Calculated properties

Task: estimate the r²SCAN with HSE06 band edges result for Li$_{In}$ in rhombohedral ZnInGaO$_4$ (R3m) (Δμ$_i$ = 0 for all elements, relative to the elemental phases) (remark: not checked against measurements).
Answer: formation energy with Fermi level in mid gap 3.45 eV and most stable charge with Fermi level in mid gap -2 e